Simulation summary

Task: estimate the LDA result for a sheet of TiPSe3 (on the lattice of TiPS3).
Answer: work function φ 4.02 eV

Task: estimate the MS2 result for a sheet of HfTe2.
Answer: work function φ 4.88 eV

Q: What does r2SCAN give for a sheet of MoReS4?
A: The work function φ is 4.60 eV.

Q: What does PBEsol give for a sheet of AgBiPCl (remark: doubtful)?
A: The work function φ is 3.92 eV.

Task: estimate the RPBE result for a sheet of VSn3S8 (remark: doubtful: a missing or small moment may come from starting with too little spin, or none).
Answer: work function φ 5.90 eV

Task: estimate the optB88-vdW result for a sheet of AuC12.
Answer: work function φ 4.82 eV

Task: estimate the PBEsol result for a sheet of VFeBr6 (-1.6% biaxial strain in its plane) (remark: not the ground state).
Answer: work function φ 5.68 eV

Q: What does r2SCAN+SOC give for a sheet of NbWS2Se2 (remark: doubtful)?
A: The work function φ is 5.52 eV.

Task: estimate the HSE06 result for a sheet of Fe2AsI (-0.5% uniaxial strain in its plane, at right angles to a shortest lattice vector) (remark: doubtful: this k-mesh is coarse for a metal).
Answer: work function φ 5.35 eV

Q: What does PBEsol give for a sheet of ordered Hf0.5Zr0.5Se2 (on the lattice of HfZrS4)?
A: The work function φ is 5.21 eV.

Task: estimate the PBE result for a sheet of WNbS2Te2 (remark: doubtful).
Answer: work function φ 4.78 eV

Q: What does PW91+SOC give for a sheet of NbMoS4?
A: The work function φ is 6.05 eV.

Q: What does LDA give for a sheet of WPI (remark: doubtful)?
A: The work function φ is 3.30 eV.

Q: What does r2SCAN give for a sheet of TaSnTe4 (+3% biaxial strain in its plane)?
A: The work function φ is 5.25 eV.

Task: estimate the LDA result for a sheet of FeBi2Se4 (+1.5% biaxial strain in its plane).
Answer: work function φ 5.21 eV

Q: What does PBE give for a sheet of MoS2 (+1% biaxial strain in its plane)?
A: The work function φ is 5.84 eV.